First-principles data

| formula | symmetry | system | method | strain energy Es [meV atom⁻¹] | mean in-plane normal stress in the tension-positive convention [GPa] |
|---|---|---|---|---|---|
| AlAs₄Ga₅Sb₂ | #156 | +1.2% biaxial strain in the (0001) plane | r2SCAN meta-GGA | 3.078 | 1.733 |
| In7GaTe3Se5 | P3m1 | +1.5% biaxial strain in the (0001) plane | rev-vdW-DF2 | 2.766 | 0.934 |